P21/c Pb2O3(10-2) on R-3m CaCN2(01-12)
functional: r2SCAN+rVV10 with HSE06 band edges
VBO (Pb$_{2}$O$_{3}$ − CaCN$_{2}$): -0.135 eV
CBO (Pb$_{2}$O$_{3}$ − CaCN$_{2}$): -3.00 eV

Cmc2$_{1}$ BaZnF$_{4}$(110) with a P$\bar{6}$2m TaN(10$\bar{1}$0) overlayer
functional: r2SCAN+rVV10
closest atomic contact across the interface: 2.01 angstrom

TiNBr on SnS2
functional: r2SCAN+rVV10 with HSE06 band edges
remark: this method failed a lab check: barrier for holes
VBO (SnS$_{2}$ − TiNBr): -0.437 eV

GaAs$_{1-x}$Sb$_{x}$ (x = 0.5)/Al$_{0.4375}$Ga$_{0.5625}$As$_{0.5625}$Sb$_{0.4375}$ on In$_{0.8125}$Ga$_{0.1875}$P(001)
functional: HSE06+SOC
CBO (Al$_{0.4375}$Ga$_{0.5625}$As$_{0.5625}$Sb$_{0.4375}$ − GaAs$_{0.5}$Sb$_{0.5}$): 0.304 eV
VBO (GaAs$_{0.5}$Sb$_{0.5}$ − Al$_{0.4375}$Ga$_{0.5625}$As$_{0.5625}$Sb$_{0.4375}$): 0.254 eV
calculated band gap E$_{g}$ of GaAs$_{0.5}$Sb$_{0.5}$: 0.800 eV
calculated band gap E$_{g}$ of Al$_{0.4375}$Ga$_{0.5625}$As$_{0.5625}$Sb$_{0.4375}$: 1.36 eV

Ca3GaAs3 in Pnma
functional: HSE06 with spin-orbit coupling where it matters, averaged at 300 K, over all directions
average hole effective mass (HSE06): 0.40 m_e

R$\bar{3}$m Ba$_{3}$V$_{2}$O$_{8}$(0001) with a C2/m As$_{2}$Te$_{3}$(100) overlayer
functional: r2SCAN+rVV10
ideal work of separation (W$_{sep}$): 0.255 J/m2
closest atomic contact across the interface: 2.98 angstrom
interfacial dipole: 0.725 eV

Fm-3m RbF(100) on F-43m CdSe(100)
functional: r2SCAN+rVV10
ideal work of separation (W$_{sep}$): 0.380 J/m2
closest atomic contact across the interface: 2.29 angstrom
interfacial dipole: -1.96 eV

Cmc2$_{1}$ Si$_{2}$N$_{2}$O(110) with a P4$_{2}$/mnm ZnSb$_{2}$O$_{6}$(101) overlayer
functional: r2SCAN+rVV10
ideal work of separation (W$_{sep}$): 2.06 J/m2
closest atomic contact across the interface: 1.65 angstrom
interfacial dipole: -0.163 eV

Ga$_{2}$GeO$_{5}$ in Pnnm
functional: r²SCAN
magnetic moment: 0.0 μB/atom

Fm-3m Cu(110) on Fm-3m Ni(110), fit 3
functional: r2SCAN+rVV10
ideal work of separation (W$_{sep}$): 4.86 J/m2
closest atomic contact across the interface: 2.48 angstrom
contact potential difference Φ(Cu) − Φ(Ni): 0.226 eV

a-ZrO$_{2}$/Lu$_{3}$Mo interface
functional: r²SCAN
remark: a learned potential made the glass; this method failed a lab check: effective work function on HfO₂
gate electrode EWF: 3.60 eV

P63mc BeO(11-20) on R-3 TiNb3O6(11-20)
functional: r2SCAN+rVV10 with HSE06 band edges
VBO (BeO − TiNb$_{3}$O$_{6}$): -2.70 eV
CBO (BeO − TiNb$_{3}$O$_{6}$): 5.54 eV

P$\bar{3}$m1 PdTe$_{2}$(0001)/Fm$\bar{3}$m GeTe(111)
functional: r2SCAN+rVV10 with HSE06 band edges
remark: this method failed a lab check: a barrier's change between two metals on one substrate
electron Schottky barrier: 0.494 eV
hole Schottky barrier: -0.212 eV

Pnma MoGe$_{2}$(001) with a Fd$\bar{3}$m LiZn(110) overlayer, coincidence cell 2
functional: r2SCAN+rVV10
ideal work of separation (W$_{sep}$): 2.61 J/m2
closest atomic contact across the interface: 2.51 angstrom
contact potential difference Φ(LiZn) − Φ(MoGe$_{2}$): -0.705 eV

B2 HfCo in Pm$\bar{3}$m, double counting: fixed, kelvin: 600
functional: r2SCAN+DMFT at 600 K with a fixed double counting
DMFT magnetic-ion character of the band-edge states (lesser of the two edge values, 0 if there is no gap or a broad band defines it): 0.00 %

Zn3TeSe2 in Cc, (33-1) surface
functional: r²SCAN
γ$_{surf}$: 0.4 J/m2